First-principles data

Task: estimate the r2SCAN result for the GaLa₃O₆(110) surface (Cmc2₁, no. 36).
Answer: surface energy γ 0.9 J/m2

Q: What does r2SCAN give for the GeSi₃Ti₂(100) surface (C2, no. 5)?
A: The surface energy γ is 1.8 J/m2.

Task: estimate the r2SCAN result for the GaLuO₃(11-20) surface (P6₃cm, no. 185).
Answer: surface energy γ 1.0 J/m2

Task: estimate the r2SCAN result for the Mg₁₇Zn₁₂(211) surface (I-43m, no. 217).
Answer: surface energy γ 0.8 J/m2

Q: What does r2SCAN give for the BiCsO₂(100) surface (Pbcm, no. 57)?
A: The surface energy γ is 0.1 J/m2.

Q: What does r2SCAN give for the CoN₄V₃(20-23) surface (P6₃/mmc, no. 194)?
A: The surface energy γ is 2.7 J/m2.

Q: What does r2SCAN+rVV10 give for the (301) surface of Ba4GeTe2 (I-42d)?
A: The surface energy γ is 0.6 J/m2.

Task: estimate the r2SCAN+rVV10 result for the B₂MgN₂(10-17) surface (R-3m, no. 166).
Answer: surface energy γ 0.9 J/m2

Q: What does r2SCAN give for the thorium pyrophosphate(010) surface (P2₁2₁2₁, no. 19)?
A: The surface energy γ is 0.6 J/m2.

Task: estimate the r2SCAN result for the AlCl₄In(101) surface (P2₁2₁2₁, no. 19).
Answer: surface energy γ 0.1 J/m2

Task: estimate the r2SCAN result for the Ge₂Mo₃Si₄(101) surface (Immm, no. 71).
Answer: surface energy γ 2.1 J/m2

Q: What does r2SCAN give for the (105) surface of TiHg2 (I4/mmm)?
A: The surface energy γ is 0.9 J/m2.